DFT results

TiSnO4 (I-4m2) / RPA@r2SCAN / energy of mixing from TiO2 and SnO2 in the I41/amd structure 38.75 meV/atom